Computed values

According to rev-vdW-DF2, WTiTe4 (tungsten titanium telluride) (P-6m2, no. 187) has a lattice parameter a of 3.619 angstrom and a c-axis lattice parameter of 13.85 angstrom. At the DFT-PBE level, a bismuth substitutional on silicon (Bi_Si) (site 1 of 4) in Hf2ZrTiSi4 (hafnium zirconium titanium silicide) (Pm, no. 6) (1 out of 16) shows a lattice parameter a of 5.265 angstrom, a unit cell dimension b of 3.802 angstrom, a c-axis lattice parameter of 6.904 angstrom, a mean dopant–neighbour distance over the 9 closest atoms of 2.845 angstrom and a change in average atomic volume of 2.877 %. According to DFT-PBEsol, zinc-blende ZnS (F-43m, no. 216) has a lattice parameter a of 5.355 angstrom, a density ρ of 4.215 g/cm^3, a mean NN distance of 2.319 angstrom and a min. internuclear distance of 2.319 angstrom. Measurements on it find a = 5.42 Å (zinc blende, 300 K) and a density of 4.088 g/cm³ (cubic, single crystal, 298 K). According to DFT-PBEsol, an indium substitutional on tin (In_Sn) (next to 3 Ge and 1 Sn) in Sn4SiGe3 (P3m1, no. 156) (+3% biaxial strain in the (0001) plane (indexed on the ordered cell), 6.25% In doping) has a lattice parameter a of 4.414 angstrom, a c-axis lattice parameter of 13.99 angstrom, a mean dopant–neighbour distance over the 4 closest atoms of 2.684 angstrom and a change in average atomic volume of 0.324 %. At the DFT-PBEsol level, Si7C (Cm, no. 8) shows a lattice parameter a of 13.60 angstrom, a unit cell dimension b of 3.625 angstrom and a c-axis lattice parameter of 6.295 angstrom. At the DFT-PBEsol level, a titanium substitutional on tin (Ti_Sn) (site 2 of 3) in Sn3GeO8 (P2, no. 3) (1 out of 6) shows a lattice parameter a of 4.632 angstrom, a unit cell dimension b of 5.615 angstrom, a c-axis lattice parameter of 5.088 angstrom, a mean dopant–neighbour distance over the 6 closest atoms of 1.967 angstrom and a change in average atomic volume of -2.061 %. At the DFT-r2SCAN level, Ta2NbC3 (tantalum niobium carbide) (P-3m1, no. 164) shows a lattice parameter a of 3.160 angstrom and a c-axis lattice parameter of 7.740 angstrom. According to DFT-r2SCAN, Ge substituting for Sb in In3P2Sb (P3m1) (1 in 4) has a lattice parameter a of 4.272 angstrom, a c-axis lattice parameter of 10.66 angstrom, a mean dopant–neighbour distance over the 4 closest atoms of 2.601 angstrom and a change in average atomic volume of -2.281 %. At the DFT-PBE level, L10 PdNi shows a lattice parameter a of 2.708 angstrom, a c-axis lattice parameter of 3.609 angstrom, a density ρ of 10.36 g/cm^3, a mean NN distance of 2.631 angstrom and a min. internuclear distance of 2.631 angstrom. At the DFT-PBE level, a carbon substitutional on nitrogen (C_N) in rock-salt aluminum nitride (1 out of 27) shows a lattice parameter a of 4.085 angstrom, a mean dopant–neighbour distance over the 6 closest atoms of 2.041 angstrom and a change in average atomic volume of 0.628 %. According to DFT-PBEsol, a fluorine substitutional on oxygen (F_O) (next to 1 Si) in SnSiO4 (Cmmm, no. 65) (+0.8% equibiaxial strain parallel to (001), a {001} plane of the underlying tetragonal lattice, F doping level 6.25%) has a lattice parameter a of 6.329 angstrom, a unit cell dimension b of 6.487 angstrom, a c-axis lattice parameter of 2.977 angstrom, a mean distance between the dopant and the closest atom of 1.751 angstrom and a change in average atomic volume of 1.254 %. At the DFT-PBE level, intermetallic Ti3Pd5 (P4/mmm, no. 123) shows a lattice parameter a of 3.302 angstrom and a c-axis lattice parameter of 11.52 angstrom. Experimentally, it has a = 3.263, c = 11.436 Å (tetragonal tP8).